| formula | space group | case | theory | remark | result | experimental value |
|---|---|---|---|---|---|---|
| BiCu2LaO2S2 | P4mm, No. 99 | - | MS-B86bl | - | calculated minimum direct energy gap 0.573 eV | - |
| O6Pb3W | C2/m, No. 12 | - | r2SCAN | - | cell volume per atom 15.5 Å^3/atom | - |
| Cs2MgSe6Y2Zn | Amm2, No. 38 | - | r2SCAN | - | calculated bandgap 2.78 eV | - |
| IGZO (InGaZnO4) | R3m, No. 160 | uniaxially strained by -4.5% along [11-20] | r²SCAN+D3(BJ) | - | lowest q = 0 optical phonon frequency ν_opt (minus sign if imaginary) 83.95 1/cm; average high-frequency dielectric constant 4.048; zero-frequency electronic refractive index (directional average) 2.012 | unstrained InGaZnO4 (phase not stated): electronic permittivity = 3.6 |
| PtTa | R-3m, No. 166 | - | PBEsol | - | bare c-axis plasma frequency ω_p,c 5.158 eV; ρ_0λ averaged over transport directions 7.503 10⁻¹⁶ Ω m²; ρ_0λ within the basal plane 6.093 10⁻¹⁶ Ω m²; ρ_0 × λ (∥ c) 13.97 10⁻¹⁶ Ω m²; relative total energy (P4/mmm phase taken as zero) 305.8 meV/atom; Poisson's ratio (Voigt–Reuss–Hill average) 0.324 | - |
| Au4SbSr | F-43m, No. 216 | - | PBEsol | without LO-TO splitting | highest optical phonon frequency at Γ 185 1/cm | - |
| fluorite-type cobalt disilicide | Fm-3m, No. 225 | uniaxially strained by -3% along [111] | r2SCAN | - | phonon-limited basal-plane resistivity at 300 K 9.140 μΩ cm; phonon-limited resistivity along the c axis at 300 K 9.062 μΩ cm; electron-phonon coupling parameter 0.401; mean free path l_e of conduction electrons at 300 K 10.84 nm | unstrained CoSi2 (Fm-3m): resistivity = 15 μΩ cm (single crystal, 298 K, high residual resistivity from defects); unstrained CoSi2 (fluorite, Fm-3m): resistivity = 15 μΩ cm (298 K, approximate) |
| Co2GeS4 | I-42m, No. 121 | - | r2SCAN | - | lattice constant a 5.283 Å; c-axis lattice parameter 10.11 Å; ρ_calc 3.750 g/cm^3; nearest-neighbor distance averaged over all atoms 2.246 Å | - |